Computed values

| Formula | Case | Theory | Cu–C(ligand) bond length [Å] | Minimum Cu–O(H2O) bond distance [Å] | Length of the longest copper–water bond [Å] |
|---|---|---|---|---|---|
| neutral complex [Cu(CN)(H2O)3] in water | roughly tetrahedral, singlet, ligand bound by 1 C; ligand, in any protonation state: cyanide | B3LYP-D4/C-PCM with no outer waters | 1.882 | 2.212 | 2.220 |